Calculated properties

Within r²SCAN, Ag₃Mn in I4/mmm, tetragonal is found to have a volume of 16.9 Å³/atom.

Within r2SCAN's bands fitted to HSE06's (with spin-orbit coupling), Rh₅RbS₈ in C2/m, monoclinic (temperature: 600, bands: hse06, carriers: holes, doping: 19) is found to have a band gap of the bands used, in HSE06 with spin-orbit coupling of 1.42 eV.

AuRb₈CsO in Cmcm, orthorhombic (wavelength: 633, thickness: 10) was studied in r2SCAN, for the best-conducting or the mean polarisation, where its energy of the lowest plasmon for the best-conducting or the mean polarisation equals 2.59 eV.

Al₄GaZn₃ in R-3m, rhombohedral was studied in r²SCAN, where its magnetic moment equals 0.00 μB/atom.

TiScH₄ in P4/mmm, tetragonal was studied in r2SCAN+rVV10, where its formation energy equals -0.68 eV/atom.

ZnHgGeS₄(001) surface in I-4, tetragonal (another cut of the same face) was studied in r²SCAN (remark: may be polar), where its surface energy equals 1.03 J/m2.

Within r2SCAN+U, the (210) surface of Pt2TiO6 in Pbcn (remark: may be polar) is found to have a surface energy of 1.68 J/m2.

AlGaO₃ in I-4m2, tetragonal was studied in r²SCAN, where its density equals 4.91 g/cm³, its energy above competing phases equals 187 meV/atom and its cohesive energy equals 5.50 eV/atom.

IrRhMg₂O₆ in R3, rhombohedral (double counting: following, bands: r2scan, kelvin: 600) was studied in r2SCAN+DMFT at 600 K, paramagnetic, with an assumed rate for phonons (remark: with mostly assumed scattering), where its resistivity at 600 K by DMFT equals 191 μΩ cm and its Seebeck coefficient at 600 K by DMFT equals 39 μV/K.

Within r²SCAN, Ti₃MgN₄ in Pm-3m, cubic is found to have a least plasma energy over polarisations of 5.61 eV, a ratio of the second-greatest to the greatest of the three principal plasma energies of 1, a share of sunlight that a flat surface absorbs of 48 %, a transmittance of daylight through a film 200 nm thick of 4 %, a plasmonic quality −ε1/ε2 at 555 nm of 0.00 and a reflectance at 555 nm of 19 %.

Within r2SCAN+rVV10, SnAl₃KP₄(11-20) surface in P3m1, trigonal is found to have a surface energy of 0.90 J/m2.

Within r2SCAN+rVV10, HgTe in Pa-3, cubic is found to have a magnetic moment of 0.00 μB/atom.